Calculated properties

* magnesium hexafluorotitanate (R3̄): r2SCAN+U+rVV10 hole effective mass in the lightest direction 9.98 m₀, hole effective mass in the heaviest direction 14.8 m₀, absolute VBM offset between spin channels 0.00 eV, energy separation to the next band at the valence band maximum 0.03 eV
* KInTe₂ (I4/mcm): r2SCAN+rVV10 hole effective mass in the lightest direction 0.56 m₀, hole effective mass in the heaviest direction 1.23 m₀, valence-band DOS effective mass 1.91 m₀, energy separation to the next band at the valence band maximum 0.39 eV, closest approach in energy of the top valence band to the next lower band around the VBM 0.09 eV, absolute VBM offset between spin channels 0.00 eV
* BaSn₂P₂ (R3̄m): r2SCAN meta-GGA hole effective mass in the lightest direction 0.32 m₀, hole effective mass in the heaviest direction 0.35 m₀, valence-band DOS effective mass 0.29 m₀, energy separation to the next band at the valence band maximum 2.00 eV, closest approach in energy of the top valence band to the next lower band around the VBM 1.87 eV, absolute VBM offset between spin channels 0.00 eV